* β-Si3N4 (0001) surface without adsorbates, surface N atom (bonded to 2 Si, and to C of the adsorbate; 0.2 Å below the adsorbate-free surface's top heavy atom; one of 3 alike) beside intact adsorbed W(CO)6, at a coverage of 0.67/nm²: HSE06 ΔSCF on r²SCAN+rVV10 geometries (remark: its lab check passed, but had no case like this; the surface is metastable, as it has a lower form) N 1s binding energy (referenced to the vacuum level of the adsorbate-free surface, calibrated to one measured line) 403.46 eV, N 1s relative binding energy (substrate line set to zero) 0.80 eV
* bare monoclinic HfO2(-111), N atom (in C2H6N; bonded to 2 C, and to Hf of the surface; N-C 1.47 Å, N-surface Hf 2.14 Å) of the adsorbed product of the step Hf(NMe2)3* → Hf(NMe2)2* + NMe2* (earlier: Hf(NMe2)4 dissociates at its bond to NMe2), coverage 0.76 per nm²: r²SCAN ΔSCF on r²SCAN+rVV10 geometries (remark: its lab check passed, but had no case like this; the product may have lower forms) N 1s binding energy (referenced to the vacuum level of the adsorbate-free surface, calibrated to one measured line) 402.99 eV
* bare Cu(110) surface, N atom (in H3N2; bonded to H and N, and to 2 Cu of the surface) of the adsorbed product of the step N2H4 → NHNH2* + H* (N2H4 dissociates at a bond to H), at a coverage of 0.93/nm²: PBEsol ΔSCF on r²SCAN+rVV10 geometries (remark: the product may have lower forms) N 1s BE (vs. E_F, one-point calibration to experiment) 398.92 eV
* bare C54-TiSi2(001), N atom (in C9H24N3Ti; bonded to 2 C and Ti, and to Ti of the surface) of reacted Ti(NEtMe)4 (split into C9H24N3Ti (on Si and Ti) and C3H8N (on Ti)), coverage 0.64 per nm²: r²SCAN ΔSCF on r²SCAN+rVV10 geometries (remark: its lab check passed, but had no case like this; the thin slab distorts; the surface is metastable, as it has a lower form; other products may be lower) N 1s BE (vs. E_F, one-point calibration to experiment) 398.28 eV
* Si(100)-2×1 surface saturated with H–Si–Si–NH2 dimers, all oriented the same way within a row, surface N atom (bonded to 2 H and Si, and to Si of the adsorbate; donating an H bond to N; 0.1 Å below the adsorbate-free surface's top heavy atom) beside intact adsorbed SiH2I2, at a coverage of 0.85/nm²: HSE06 ΔSCF on r²SCAN+rVV10 geometries (remark: its lab check passed, but had no case like this; at best metastable, as a reacted form is lower) N 1s binding energy (referenced to the vacuum level of the adsorbate-free surface, calibrated to one measured line) 403.30 eV
* α-cristobalite SiO2(101) with 4.9 Q³ silanols/nm², N atom (in a molecule with no bond to the surface; bonded to N and 2 C; accepting an H bond from O) of intact adsorbed Me2NNH2, at a coverage of 0.61/nm²: HSE06 ΔSCF on r²SCAN+rVV10 geometries (remark: its lab check passed, but had no case like this) N 1s binding energy (referenced to the vacuum level of the adsorbate-free surface, calibrated to one measured line) 406.60 eV
* clean, distorted cubic TaN(100) surface, surface N atom (bonded to 4 Ta, and to Si of the adsorbate; 0.3 Å above the adsorbate-free surface's top heavy atom) beside intact adsorbed Si2Cl6, at a coverage of 0.65/nm²: RPBE ΔSCF on r²SCAN+rVV10 geometries (remark: its lab check passed, but had no case like this; the thin slab distorts; the surface is metastable, as it has a lower form; partly dissociated, with a bond stretched by over 18%; the slab is probably too thin, so it may be 0.4 eV off) N 1s BE (vs. E_F, one-point calibration to experiment) 397.98 eV, N 1s relative binding energy (substrate line set to zero) -0.47 eV